compound & space group & method & v$_t$ (polycrystal) [km/s] & θ$_D$ from elastic constants [K] \\
\hline
Ga$_3$P$_2$As & No. 119 & GGA-PBE & 3.286 & 387.9 \\